Computed values

Compound & Space group & Case & Theory & Result \\
\hline
A15 V3Ge & Pm-3n & - & r2SCAN+SOC & density of states within about 0.4 eV of the Fermi level 1.194 states/eV per atom \\
GeSiCSn & I2₁2₁2₁, no. 24 & neutral Si-on-C antisite defect, 32-atom cell, from the pure elements & DFT-PBEsol & formation energy -0.1 eV \\
Au2Cu & Pnma & - & DFT-PBEsol & density of states within about 0.4 eV of the Fermi level 0.308 states/eV per atom \\
Mg4PdAl & I422 & (100) surface, 13.4 Å film & DFT (r2SCAN) & density of states within about 0.2 eV of the Fermi level 0.409 states/eV per atom \\
Zr4Pd4SnGeSi2 & Pm & - & hybrid DFT (HSE06) & hole mass (harmonic mean over directions) 0.478 m_e \\
Ge₄SSe₃ & P2₁, no. 4 & Cl replacing S, 1 in 4 & r2SCAN+rVV10 & substitution energy 0.5 eV \\
AuCu₁₄Zn intermetallic & Amm2, no. 38 & neutral N in an interstitial position, 48-atom cell & DFT-PBEsol & density of states within about 0.4 eV of the Fermi level 0.294 states/eV per atom \\
CuAg₃Si₂Se₆ & P1, no. 1 & - & hybrid DFT (HSE06) & calculated band gap 0.7 eV \\
V₇Rh intermetallic & Im-3m, no. 229 & neutral vanadium-on-Rh antisite defect, 32-atom cell, Rh-rich & DFT (r2SCAN) & formation energy 1.5 eV \\
WPbO4 & P213 & V substituting for W, 1 in 4 & DFT-PBEsol & net spin moment of the cell 0.999 μB; largest spin moment on one atom 0.276 μB \\
In6Al2N5P3 & Cm & neutral In vacancy (site 6 of 6), 32-atom cell & HISS & density of states within about 0.4 eV of the Fermi level 0.263 states/eV per atom \\
YTlP₂Se₆ & P2₁, no. 4 & neutral P-on-Se antisite defect (site 6 of 6), 40-atom cell, from the pure elements & DFT-PBEsol & formation energy 1.8 eV \\